We ran r2SCAN molecular dynamics on the recoil ejection of O from the surface of half-monolayer O on W(110), (2×1) structure with O in threefold-coordinated hollow sites (kick 50° from the outward normal at a random open azimuth to the outermost O, which has 3 O-W bonds to the surface, 1.13 nm² cell at 0 K, single trajectory after a 9.075 eV recoil) and found that its force pulling the O back (at 8.17 fs) is 4.02 eV/Å, its force pulling the O back (at 20.85 fs) is 1.24 eV/Å, its force pulling the O back (at 38.23 fs) is 0.36 eV/Å, its force pulling the O back (at 60.04 fs) is -0.21 eV/Å, its force pulling the O back (at 77.02 fs) is 0.07 eV/Å and its force pulling the O back (at 97.14 fs) is -0.02 eV/Å. When the recoil ejection of O from the surface of bare bixbyite In2O3(111) (kick 50° from the outward normal at a random open azimuth to the outermost O, which has 3 O-In bonds to the surface, 1.78 nm² cell at 0 K, single trajectory after a 7.885 eV recoil) is calculated with r2SCAN molecular dynamics, the force pulling the O back (at 8.68 fs) is 1.84 eV/Å, the force pulling the O back (at 19.33 fs) is 1.73 eV/Å, the force pulling the O back (at 32.54 fs) is 1.41 eV/Å and the force pulling the O back (at 52.5 fs) is 0.42 eV/Å. We ran r2SCAN molecular dynamics on the recoil ejection of O from the surface of rearranged form of bare monoclinic HfO2(001) (kick along the outward normal to the O atom, which has 3 O-Hf bonds to the surface and lies 1.59 Å below the highest atom, 1.06 nm² cell at 0 K, one trajectory after a recoil of 12.32 eV) and found that its force pulling the O back (at 42.37 fs) is 1.63 eV/Å, its force pulling the O back (at 53.25 fs) is 1.02 eV/Å, its force pulling the O back (at 67.79 fs) is 0.58 eV/Å and its force pulling the O back (at 83.99 fs) is 0.30 eV/Å. When the recoil ejection of O from the surface of fluorinated rutile SnO2(110), with 4.7 terminal F and 4.7 bridging F per nm² (kick along the outward normal to the O atom, which has 3 O-Sn bonds to the surface and lies 2.02 Å below the highest atom, 1.29 nm² cell at 0 K, one trajectory after a recoil of 9.171 eV) is calculated with r2SCAN molecular dynamics, the force pulling the O back (at 5.19 fs) is 2.85 eV/Å, the force pulling the O back (at 10.84 fs) is 6.16 eV/Å, the force pulling the O back (at 16.76 fs) is 7.03 eV/Å, the force pulling the O back (at 27.05 fs) is 1.68 eV/Å, the force pulling the O back (at 40.04 fs) is 0.54 eV/Å and the force pulling the O back (at 54.34 fs) is 0.05 eV/Å.